Simulation summary

r²SCAN+rVV10 predicts that Ge₃Se₄ (P2₁2₁2₁) has a formation energy from the elements of -0.18 eV/atom.

r2SCAN meta-GGA predicts that Ga₅As₃Te₃ (Pmm2) has a formation energy from the elements of -0.41 eV/atom.

r²SCANh predicts that Zn₁₆Nb₇SbN₂₄ (Pm) has a formation energy from the elements of -0.56 eV/atom.

r²SCANh predicts that Hg₈Zn₇NiO₁₆ (R-3m) has a formation energy from the elements of -0.95 eV/atom.